DFT results

## silicon carbide in F-43m, in biaxial tension in (111), equal strains in the plane, free along its normal
r2SCAN results
mean in-plane true stress (at 12% biaxial strain): 42.7 GPa
mean in-plane true stress (at 14% biaxial strain): 45.1 GPa
mean in-plane true stress (at 16% biaxial strain): 46.7 GPa
mean in-plane true stress (at 18% biaxial strain): 47.6 GPa
mean in-plane true stress (at 20% biaxial strain): 47.8 GPa
mean in-plane true stress (at 22% biaxial strain): 47.6 GPa